{"compound": "Ga6N2P3As", "space_group": "No. 156", "system": "Vac_{N}⁰ (site 1 of 2), 36-atom cell", "method": "DFT (LDA)", "remark": "doubtful", "net spin moment of the cell [μB]": 0.000, "largest spin moment on one atom [μB]": 0.000}
{"compound": "Cu2ZrTe3", "space_group": "C2/m", "system": "P substituting for Te (next to 2 Cu and 2 Zr), 1 in 12", "method": "DFT-r2SCAN", "lattice constant a [Å]": 20.42, "lattice constant b [Å]": 4.050, "lattice constant c [Å]": 7.311, "mean distance from the doped site to its 4 nearest neighbours [Å]": 2.415, "change in volume per atom [%]": -2.185}
{"compound": "Mn3Fe6Si2Ge", "space_group": "No. 71", "method": "DFT-PBEsol", "bulk modulus [GPa]": 257}
{"compound": "Mn4Co3Ni", "space_group": "No. 123", "method": "DFT (LDA)", "net magnetic moment [μB per atom]": 2.1}